Simulation summary

| formula | space group | case | method | remark | result |
|---|---|---|---|---|---|
| CrVO4-type InVO<sub>4</sub> | - | -1.5% isotropic strain within the (100) plane | GGA-PBEsol | - | energy relative to the unstrained cell 2.143 meV/atom; mean in-plane stress, positive in tension -1.709 GPa |
| WRu<sub>3</sub>Ga<sub>2</sub> | P4/mmm | - | GGA-PBEsol | - | lattice constant a 3.006 Å; lattice constant c 9.144 Å; density 12.59 g/cm³; mean distance to the nearest neighbour 2.604 Å; mean distance from Ga to its 14 nearest neighbours 2.775 Å |
| Ca<sub>2</sub>Si<sub>3</sub>GeO<sub>10</sub> | P-1 | - | HSE06+BSE | - | binding energy of the lowest direct exciton 0.888 eV; refractive index at 589 nm with excitons 1.850 |
| NbWAl | I4mm | cell parameters taken from VWAl | GGA-PBEsol | - | resistivity at 300 K 35.6 μΩ cm |
| BaMgSe<sub>2</sub> | Cmcm | - | GGA-PBEsol | - | volume 28.9 Å³ per atom |
| Sc<sub>2</sub>GaN<sub>3</sub> | C2/m | - | r²SCAN | without LO-TO splitting | top optical phonon 706 cm⁻¹ |
| In<sub>2</sub>Ga<sub>2</sub>AlN<sub>5</sub> | R3m | - | rev-vdW-DF2 | - | calculated band gap 0.44 eV |
| SrNiAuAg | R3m | - | r²SCAN | - | volume 22.6 Å³ per atom |
| Ag<sub>2</sub>Au<sub>2</sub>SnPbO<sub>4</sub> | C2 | - | HSE | - | energy of formation -0.49 eV per atom |
| MgCd<sub>7</sub>C<sub>4</sub> | P-43m | - | r²SCAN | doubtful: the cell and its end members may not have kept one structure | energy of mixing from Mg2C and Cd2C in the Fm-3m structure -4.360 meV/atom |
| Cd<sub>3</sub>STe<sub>2</sub> | Imm2 | - | PET-OMAD-S (machine-learned potential) | without LO-TO splitting | top optical phonon 265 cm⁻¹ |
| CeIrGa<sub>3</sub> | Fmm2 | - | r²SCAN | - | lattice constant a 5.981 Å; lattice constant b 5.973 Å; lattice constant c 10.62 Å; density 9.478 g/cm³; mean distance to the nearest neighbour 2.581 Å; mean distance from Ce to its 16 nearest neighbours 3.312 Å |
| K<sub>2</sub>PbSnBi<sub>2</sub> | P3m1 | - | TASK | - | calculated smallest direct gap 0.607 eV |
| Zr<sub>4</sub>PdHg | P4/mmm | - | GGA-PBEsol | without LO-TO splitting | top optical phonon 215 cm⁻¹ |
| Al<sub>2</sub>AsBi | I-42d | - | LDA | - | energy of formation -0.22 eV per atom |
| Ta<sub>3</sub>NbCr<sub>8</sub> | P-4m2 | - | r²SCAN | - | lattice constant a 4.875 Å; lattice constant c 6.908 Å; density 10.64 g/cm³; mean distance to the nearest neighbour 2.574 Å |
| V<sub>2</sub>IrC | R3m | +0.5% axial strain in the [11-20] direction | GGA-PBEsol | - | lowest optical phonon at the zone centre (negative if imaginary) 115.2 cm⁻¹ |
| Ba<sub>2</sub>RhPd | R3m | +0.75% axial strain in the [1-100] direction | PET-OMAD-S (machine-learned potential) | without LO-TO splitting | top optical phonon 184 cm⁻¹ |
| Sn<sub>3</sub>Ge<sub>3</sub>N<sub>8</sub> | R-3m | - | GGA-PBEsol | doubtful | static permittivity 17.5 |
| CdZn<sub>2</sub>Ga | P4/mmm | - | HISS | doubtful | mean Fermi velocity 14.93 10⁵ m/s |
| ScTaO<sub>4</sub> | Pnc2 | - | LAK | - | calculated band gap 4.37 eV |
| Ga<sub>2</sub>Al<sub>2</sub>PSbAs<sub>2</sub> | Fmm2 | - | GGA-PBEsol | doubtful | static permittivity 14.0 |
| TiPtS<sub>2</sub>Se<sub>2</sub> | C2/m | cell parameters taken from SnPtS<sub>2</sub>Se<sub>2</sub> | rVV10 | - | density of states within about 0.2 eV of the Fermi level 0.382 states/eV per atom |
| MnRe<sub>3</sub>Ga<sub>4</sub>Si<sub>4</sub> | I4mm | - | HSE | - | calculated band gap 0.87 eV |